First-principles data

formula  symmetry  method  remark  ratio of bulk to shear moduli (K/G)  longitudinal sound velocity [km/s]  vt [km/s]  average sound velocity [km/s]  θD [K]  lower limit of lattice thermal conductivity [W/m·K]
LaRh₂SnP  P4/nmm  r²SCAN  metallic, and in good metals electrons carry most of the heat  2.34  4.89  2.55  2.86  315  0.76